| Crystal | Case | Functional | Remark | Harmonic wavenumber [cm-1] |
|---|---|---|---|---|
| α-cristobalite SiO2(101) surface with 4.9 single silanol groups per nm² | gain peak (mostly the O-H stretch of weakly hydrogen-bonded OH bonded to Hf and Si) in the infrared difference spectrum (after less before, reacting groups only, field normal to the surface, 20 cm-1 line width) of the step Ga-O-H* + HfCl4 → Ga-O-HfCl3* + HCl (earlier: GaMe3 binds at O-H and loses Me as CH4, then H2O replaces the grafted group's Me with OH, releasing CH4 (twice)), in-plane cell area of 1.6 nm² | r2SCAN+rVV10 | such values missed their lab check in r2SCAN+rVV10; the product may have lower forms | 3526 |